Computed values

When SnAg<sub>2</sub>Na<sub>2</sub>S<sub>4</sub> (space group Ibam, orthorhombic) is calculated with r2SCAN+rVV10, the net spin moment is 0.00 μB/atom.
We ran PBEsol+DMFT at 600 K on Mn<sub>6</sub>MgLiO<sub>8</sub> (space group Fm-3m, cubic) (double counting: following, kelvin: 600) and found that its minimum of the magnetic-ion character at the VBM and at the CBM (DMFT, 0 if gapless or if the gap is set by a wide band) is 0.0 % and its DMFT average long-lived local moment per Mn atom is 4.7 μB.